Computed values

We ran DFT (r2SCAN) on MnPtGe (P-6m2) and found that its absorption cross section per particle volume (C_abs/V) for a small sphere immersed in water, 400 to 700 nm is 14 μm²/μm³ and its absorption cross section per particle volume (C_abs/V) for a small sphere immersed in water, 700 to 1350 nm is 6.8 μm²/μm³.

We ran r2SCAN+rVV10 on SrRhBi2 (P4/nmm) and found that its absorption cross section per particle volume (C_abs/V) for a small sphere immersed in water, 400 to 700 nm is 26 μm²/μm³ and its absorption cross section per particle volume (C_abs/V) for a small sphere immersed in water, 700 to 1350 nm is 5.6 μm²/μm³.

We ran DFT (r2SCAN) on ErCoIn5 (P4/mmm) and found that its absorption cross section per particle volume (C_abs/V) for a small sphere immersed in water, 400 to 700 nm is 10 μm²/μm³ and its absorption cross section per particle volume (C_abs/V) for a small sphere immersed in water, 700 to 1350 nm is 4.7 μm²/μm³.

We ran DFT (r2SCAN) on PdAgAu6 (P4/mmm) and found that its absorption cross section per particle volume (C_abs/V) for a small sphere immersed in water, 400 to 700 nm is 27 μm²/μm³ and its absorption cross section per particle volume (C_abs/V) for a small sphere immersed in water, 700 to 1350 nm is 3.6 μm²/μm³.

We ran DFT (r2SCAN) on Hf3ZrBN3 (Pm-3m) and found that its absorption cross section per particle volume (C_abs/V) for a small sphere immersed in water, 400 to 700 nm is 29 μm²/μm³ and its absorption cross section per particle volume (C_abs/V) for a small sphere immersed in water, 700 to 1350 nm is 8.2 μm²/μm³.

We ran DFT (r2SCAN) on VW4Cr (P4/mmm) and found that its absorption cross section per particle volume (C_abs/V) for a small sphere immersed in water, 400 to 700 nm is 10 μm²/μm³ and its absorption cross section per particle volume (C_abs/V) for a small sphere immersed in water, 700 to 1350 nm is 4.0 μm²/μm³.

When Ca2PtIn3 (P63/mmc) is calculated with DFT (r2SCAN), the absorption cross section per particle volume (C_abs/V) for a small sphere immersed in water, 400 to 700 nm is 17 μm²/μm³ and the absorption cross section per particle volume (C_abs/V) for a small sphere immersed in water, 700 to 1350 nm is 4.6 μm²/μm³.

When Ca2Ir3PtSn4 (P-4m2) is calculated with DFT (r2SCAN), the absorption cross section per particle volume (C_abs/V) for a small sphere immersed in water, 400 to 700 nm is 25 μm²/μm³ and the absorption cross section per particle volume (C_abs/V) for a small sphere immersed in water, 700 to 1350 nm is 4.9 μm²/μm³.